| Compound | Symmetry | Functional | ΔHf [eV/atom] |
|---|---|---|---|
| Y₃Ir₂Pd | Cmmm | DFT (r2SCAN) | -0.92 |